DFT results

With revTPSS, we obtain for IrPt intermetallic in R-3m an E<sub>form</sub> of 0.08 eV atom⁻¹.
Calculations on L11 PtCu in R-3m with PET-MAD-S 1.6 (machine-learned potential) yield an E<sub>form</sub> of -0.19 eV atom⁻¹.
With SevenNet-0 (machine-learned potential), we obtain for Ga<sub>2</sub>PSb in P-4m2 (P-4m2 order with 17% unlike pairs) an E<sub>form</sub> of -0.24 eV atom⁻¹.
Calculations on SnGeTeSe in P1 with PET-OMAD-S (machine-learned potential) yield an E<sub>form</sub> of -0.24 eV atom⁻¹.
Calculations on TiSiO<sub>4</sub> in F-43m with PBE yield an E<sub>form</sub> of -2.85 eV atom⁻¹.
With LAK, we obtain for Mn3SnC in P-4m2 (remark: doubtful: it includes the strain energy of another functional's geometry) an E<sub>form</sub> of 0.21 eV atom⁻¹.
Calculations on MnAsTe<sub>3</sub> in C2/m with rev-vdW-DF2 yield an E<sub>form</sub> of -0.03 eV atom⁻¹.
Calculations on Ti<sub>7</sub>Ag<sub>3</sub>Al<sub>4</sub> intermetallic in P4mm with PBE yield an E<sub>form</sub> of -0.22 eV atom⁻¹.
With MACE-MPA-0+D3(BJ) (machine-learned potential), we obtain for Al<sub>2</sub>Ga<sub>2</sub>GeO<sub>8</sub> in C2/m an E<sub>form</sub> of -2.49 eV atom⁻¹.
With PET-MAD-S 1.6 (machine-learned potential), we obtain for MgTi11Si8 in P4/m an E<sub>form</sub> of -0.76 eV atom⁻¹.
Calculations on Ta<sub>3</sub>Nb<sub>2</sub>VN<sub>6</sub> (tantalum niobium vanadium nitride) in Pm with PBE yield an E<sub>form</sub> of -1.14 eV atom⁻¹.
With PET-OMat-S (machine-learned potential), we obtain for Sr3SeTe2 in P-6m2 an E<sub>form</sub> of -1.78 eV atom⁻¹.